Calculated properties

r2SCAN+rVV10 predicts that the reaction O-H* + SiMe3Cl + MeNH2 → O-SiMe3* + MeNH2·HCl (first ligand exchange) on α-cristobalite SiO<sub>2</sub>(101) with 4.9 Q3 silanols (single Si-OH) per nm² (1.63 nm² cell) (remark: not checked against measurements) has a co-adsorption energy of both molecules before reaction (negative if bound) of -1.44 eV, a reaction energy (from the separated reactants to the separated products) of -0.84 eV, a reaction energy (from the separated reactants to the separated products, at the best site found) of -0.91 eV, a reaction energy (from the separated reactants to the adsorbed products, before desorption) of -2.29 eV and a desorption energy of the gaseous product of 1.45 eV.